Calculated properties

WC gives Cr5 V1 (Cmmm, No. 65) a near-Fermi-level density of states (DOS, window half-width ≈ 0.2 eV) of 0.565 states/eV per atom.